DFT results

crystal & case & functional & zero-point vibrational energy (ZPVE) correction to the barrier height from the adsorbed state [eV] & ZPE correction to the transition-state energy relative to the separated reactants [eV] & vibrational zero-point correction to ΔE$_{ads}$ of the unreacted molecule [eV] & ZPE correction to the reaction energy (separated reactants → separated products) [eV] \\
\hline
Ge(100)(2×1) with two H atoms per dimer (one on each Ge) & etch step (*Ge)2(*GeH)Ge• + COF2(g) → (*Ge)2(*GeH)GeF + COF(g) (the dangling bond taking F from COF2), 1.28 nm² supercell & r2SCAN+rVV10 & -0.08 & -0.07 & 0.01 & -0.10 \\